Calculated properties

With r2SCAN, we obtain for TaSiC2 (No. 160) (uniaxially strained by -0.8% along [1-100]) an average DOS within approximately ±0.2 eV of the Fermi level of 0.365 states/eV per atom, an average Fermi velocity of 3.751 10⁵ m/s, a strain energy per atom of 0.918 meV/atom and a stress along the uniaxial loading direction (positive for tension) of -2.886 GPa.
Calculations on Mg2Zn2S3Se (No. 38) (-2% isotropic strain within the (100) plane) with PW91 yield an orientationally averaged effective hole mass (harmonic average) of 0.534 m_e.
With PBE, we obtain for SnTe (No. 225) (same cell size and shape as GeTe) (remark: doubtful) an average DOS within approximately ±0.2 eV of the Fermi level of 0.110 states/eV per atom.
With PBE, we obtain for YRe2SiC (Cmcm) (+1.5% uniaxial strain along [100], other dimensions held) an average DOS within approximately ±0.2 eV of the Fermi level of 0.430 states/eV per atom.